V3B4 in Immm
functional: r2SCAN
thermal pressure coefficient along the a axis at 300 K: 4.1 MPa/K
b-axis thermal pressure coefficient at 300 K: 5.0 MPa/K
c-axis thermal pressure coefficient at 300 K: 4.4 MPa/K

S1 Se1 Zn2 in #115
functional: r2SCAN
thermal pressure coefficient along the a axis at 300 K: 1.6 MPa/K
b-axis thermal pressure coefficient at 300 K: 1.6 MPa/K
c-axis thermal pressure coefficient at 300 K: 1.6 MPa/K

Al4 Ba1 O12 Sb2 in #87
functional: r2SCAN
thermal pressure coefficient along the a axis at 300 K: 2.7 MPa/K
b-axis thermal pressure coefficient at 300 K: 2.7 MPa/K
c-axis thermal pressure coefficient at 300 K: 3.3 MPa/K

Cu1 Sb2 Y1 in #129
functional: r2SCAN
thermal pressure coefficient along the a axis at 300 K: 4.5 MPa/K
b-axis thermal pressure coefficient at 300 K: 4.5 MPa/K
c-axis thermal pressure coefficient at 300 K: 2.9 MPa/K